{"formula": "rubidium potassium dysprosium fluoride (Rb2KDyF6)", "sg": "P2_1/c", "xc": "DFT (r2SCAN)", "energy separation ΔE to the next valence band [eV]": 0.00}
{"formula": "RbHfTiN3", "sg": "Cmcm", "xc": "DFT (r2SCAN)", "energy separation ΔE to the next valence band [eV]": 0.00}
{"formula": "Ca3Hf2ZrN6", "sg": "C2/m", "xc": "DFT (r2SCAN)", "energy separation ΔE to the next valence band [eV]": 0.00}
{"formula": "copper indium hafnium sulfide (CuInHfS3)", "sg": "P2_1/m", "xc": "DFT (r2SCAN)", "energy separation ΔE to the next valence band [eV]": 0.03}